DFT results

r2SCAN+rVV10+SOC gives Ni3Ga (I4/mmm) (+0.75% uniaxial deformation along [110]) a mean Fermi speed of 1.782 10⁵ m/s.
r2SCAN meta-GGA predicts that ordered Hf0.25Zr0.25Ti0.5N (R3m) (pressurized to 6 GPa) has an a-axis lattice constant of 3.096 angstrom, a unit cell dimension c of 30.27 angstrom, a ρ_calc of 8.358 g/cm3, a mean nearest-neighbour distance of 2.169 angstrom, a minimum first-shell coordination distance d_min of Ti of 2.132 angstrom and a d_max from Ti to its first coordination shell of 2.171 angstrom.
r2SCAN meta-GGA gives SnZn5Se3TeS2 (Cm) a near-Fermi-level density of states (DOS, window half-width ≈ 0.4 eV) of 0.149 states/eV per atom.
BLYP gives Mn3Sn (Fm-3m) (remark: not the ground state) a calculated bandgap energy of 0.00 eV. Experiment gives Mn3Sn (P63/mmc) a band gap of 0 eV (a metal, no gap).